| Crystal | Symmetry | System | Method | Result |
|---|---|---|---|---|
| Hf3TiTe8 | R-3m | sheet, 1 layer | PBEsol+DMFT | largest long-lived d-shell local moment in the paramagnetic state 0.207 μ_B; max. instantaneous d moment 1.524 μ_B |
| CrTi2ZrN4 | P4/mmm | tin dopant on a zirconium site (SnZr), site fraction 1/4 | PBEsol+DMFT | largest long-lived d-shell local moment in the paramagnetic state 2.647 μ_B; max. instantaneous d moment 3.027 μ_B |
| HfMoCN | P31m | - | PBEsol+DMFT | largest long-lived d-shell local moment in the paramagnetic state 0.222 μ_B; max. instantaneous d moment 1.752 μ_B |
| CoSn4 | Ccce | (010) surface, 5.7 Å film | PBEsol+DMFT | largest long-lived d-shell local moment in the paramagnetic state 0.233 μ_B; max. instantaneous d moment 1.343 μ_B; quasiparticle mass enhancement 1.218 |
| TiWSi | Pnma | - | PBEsol+DMFT | largest long-lived d-shell local moment in the paramagnetic state 0.106 μ_B; max. instantaneous d moment 1.599 μ_B |
| CrRu3 | P6_3/mmc | - | PBEsol+DMFT | largest long-lived d-shell local moment in the paramagnetic state 0.361 μ_B; max. instantaneous d moment 2.087 μ_B; quasiparticle mass enhancement 1.247 |
| HoMn2Si2 | I4/mmm | Ge substituting for Si, 25% Ge | PBEsol+DMFT | largest long-lived d-shell local moment in the paramagnetic state 1.863 μ_B; max. instantaneous d moment 2.568 μ_B |
| Nb2W2CN3 | P3m1 | - | PBEsol+DMFT | largest long-lived d-shell local moment in the paramagnetic state 0.068 μ_B; max. instantaneous d moment 1.621 μ_B |
| Zn2VO4 | Imma | aluminum dopant on a zinc site (Al_Zn) (6-fold site), site fraction 1/8 | PBEsol+DMFT | largest long-lived d-shell local moment in the paramagnetic state 1.135 μ_B; max. instantaneous d moment 1.668 μ_B |
| MnFe2Ni(11-20) surface | P3m1 | slab thickness = 3.7 Å | PBEsol+DMFT | largest long-lived d-shell local moment in the paramagnetic state 4.012 μ_B; max. instantaneous d moment 4.075 μ_B |
| GeCr2VSe2S4 | P1 | - | PBEsol+DMFT | largest long-lived d-shell local moment in the paramagnetic state 3.031 μ_B; max. instantaneous d moment 3.287 μ_B |
| Mo2VSnS8 | Imm2 | - | PBEsol+DMFT | largest long-lived d-shell local moment in the paramagnetic state 0.944 μ_B; max. instantaneous d moment 1.933 μ_B; quasiparticle mass enhancement 2.033 |
| Ti3NiS6 | P-31c | tin dopant on a nickel site (SnNi), site fraction 1/4 | PBEsol+DMFT | largest long-lived d-shell local moment in the paramagnetic state 0.315 μ_B; max. instantaneous d moment 1.501 μ_B |
| VCrFeSi(110) surface | F-43m | slab thickness = 8.0 Å | PBEsol+DMFT | largest long-lived d-shell local moment in the paramagnetic state 2.690 μ_B; max. instantaneous d moment 3.156 μ_B |
| ZrMnPt2(100) surface | I4/mmm | slab thickness = 8.0 Å | PBEsol+DMFT | largest long-lived d-shell local moment in the paramagnetic state 4.125 μ_B; max. instantaneous d moment 4.184 μ_B |
| VRuCoGa(110) surface | F-43m | slab thickness = 8.2 Å | PBEsol+DMFT | largest long-lived d-shell local moment in the paramagnetic state 0.417 μ_B; max. instantaneous d moment 1.941 μ_B; quasiparticle mass enhancement 1.446 |
| Pt4Ni5 | - | (100) film, about 8 Å thick ({110} on the underlying cubic axes), with Co for the outermost Ni | PBEsol+DMFT | largest long-lived d-shell local moment in the paramagnetic state 1.714 μ_B; max. instantaneous d moment 1.942 μ_B; quasiparticle mass enhancement 4.063 |
| NbSnS2Se2 | P-3m1 | - | PBEsol+DMFT | largest long-lived d-shell local moment in the paramagnetic state 0.209 μ_B; max. instantaneous d moment 1.711 μ_B |
| ordered Ba0.5Ca0.5NiSi | P4mm | lutetium dopant on a barium site (LuBa), site fraction 1/4 | PBEsol+DMFT | largest long-lived d-shell local moment in the paramagnetic state 0.052 μ_B; max. instantaneous d moment 0.977 μ_B |
| Ti3Co5Al2 | P4/mmm | - | PBEsol+DMFT | largest long-lived d-shell local moment in the paramagnetic state 0.569 μ_B; max. instantaneous d moment 1.605 μ_B; quasiparticle mass enhancement 1.657 |
| MnPd2Ga(100) surface | I4/mmm | slab thickness = 5.9 Å | PBEsol+DMFT | largest long-lived d-shell local moment in the paramagnetic state 4.074 μ_B; max. instantaneous d moment 4.127 μ_B |
| Fe4Ni5 | Immm | (010) surface, 4.4 Å film | PBEsol+DMFT | largest long-lived d-shell local moment in the paramagnetic state 2.722 μ_B; max. instantaneous d moment 2.863 μ_B |
| D03 triiron aluminide | - | copper dopant on an iron site (CuFe) (next to 8 Fe), site fraction 1/24 | PBEsol+DMFT | largest long-lived d-shell local moment in the paramagnetic state 2.314 μ_B; max. instantaneous d moment 2.611 μ_B |
| ZrTi2V3C6 | C2/m | - | PBEsol+DMFT | largest long-lived d-shell local moment in the paramagnetic state 0.157 μ_B; max. instantaneous d moment 1.727 μ_B |